{"formula": "Cl3 Hg1 K1", "sg": "Pm-3m, #221", "xc": "r2SCAN", "remark": "doubtful: the gap is so narrow that the bands may be crossed or inverted", "calculated minimum direct band gap [eV]": 1.566}
{"formula": "wolframite InTaO4", "sg": "P2/c, #13", "case": "+1% (001) biaxial strain", "xc": "CAM-B3LYP", "calculated minimum direct band gap [eV]": 8.635}
{"formula": "Cd7STe6", "sg": "I-4m2", "xc": "HSE06", "calculated minimum direct band gap [eV]": 1.463}
{"formula": "InSH", "sg": "Pm", "case": "+2% uniaxial strain along [001]", "xc": "TPSSh", "calculated minimum direct band gap [eV]": 2.371}